Calculated properties

Be₃Cd₃SeTe₅ [P3m1] by LDA -> formation energy per atom -0.28 eV/atom
SrAg₂Ga [R-3m] by HSE06 -> N(E) within ~0.2 eV of EF 0.410 states/eV per atom, mean Fermi speed 7.924 10⁵ m/s, G_VRH 21.03 GPa, Hill Young's modulus EH 54.06 GPa, ν_VRH 0.285, longitudinal wave velocity of the polycrystalline aggregate 3.366 km/s